Calculated properties

In2AlGaSe2Te2, sheet
functional: DFT (PBE)
remark: doubtful
E$_{vac}$ − E$_{CBM}$: 4.3 eV

ZrS$_{2}$, free-standing 2D crystal
functional: HSEsol
E$_{vac}$ − E$_{CBM}$: 5.1 eV

Bi$_{2}$PbTe$_{4}$, free-standing 2D crystal
functional: TPSS
E$_{vac}$ − E$_{CBM}$: 4.4 eV

Ga$_{3}$N$_{3}$H$_{2}$, free-standing 2D crystal
functional: DFT (PBEsol)
remark: doubtful
E$_{vac}$ − E$_{CBM}$: 1.1 eV